First-principles data

With r²SCAN, we obtain for trigonal YCo2ScO6 (P31m, no. 157) a net magnetization of 0.07 Bohr magnetons per atom. With r2SCAN+rVV10, we obtain for Cd2Ga3P3Se2 (P21) a ρ_calc of 4.94 g/cm3, an E_hull (compound itself excluded from the hull) of 56 meV atom⁻¹ and an E_coh of 3.32 eV per atom. Calculations on Bi2FeTe5 (P21/c) with r2SCAN+rVV10 (remark: without spin-orbit coupling) yield a computed Eg of 0.20 eV. With r2SCAN+U+rVV10, we obtain for FeWCl5 (Ama2) a highest magnetic moment on any atom of 3.49 μ_B, a Js of 0.00 T and a ferromagnetic stabilization energy relative to the lowest competing magnetic order of -137 meV per magnetic atom. With r²SCAN, we obtain for Zr2Nb3Sn3 (I4/m) a ρ_calc of 8.27 g/cm3, an E_hull (compound itself excluded from the hull) of 55 meV atom⁻¹, an E_coh of 5.42 eV per atom and a DOS(EF) of 0.70 per eV per atom. With r²SCAN, we obtain for rhombohedral magnesium orthotellurate (Mg3TeO6) (R-3, no. 148) a shear modulus of 77 GPa and an elastic modulus of 194 GPa. With HSE06, we obtain for trigonal Rh2TeO6 (P-31m, no. 162) a computed Eg (direct) of 3.28 eV. With r²SCAN, we obtain for trigonal NaCaNb3Te3O18 (P-3m1, no. 164) an E_f of -1.98 eV per atom. With HSE06, we obtain for orthorhombic Cd2TeSe (Pmc21, no. 26) a computed Eg (direct) of 1.44 eV. Calculations on the (221) surface of YAlB4 (Cmmm) with r²SCAN yield a γ_surf of 1.96 J/m^2. With r2SCAN+rVV10, we obtain for rhombohedral Ni2SeS (R-3m, no. 166) a net magnetization of 0.00 Bohr magnetons per atom. With HSE06, we obtain for orthorhombic TiTa3WB5O20 (Imm2, no. 44) a HSE06 Young's modulus of 437 GPa, a shear modulus (HSE06) of 174 GPa and a modulus of volume elasticity of 299 GPa.